DFT results

In8Sn3 (C2/m), (100) surface, 15.3 Å film / GAM (remark: doubtful: it includes the strain energy of another functional's geometry) / surface energy σ: 0.6 J/m2
(001) Nb6Mo5Pt surface (Immm), 6.8 Å thick film / r2SCAN / density of states within about 0.2 eV of the Fermi energy: 1.080 states/eV per atom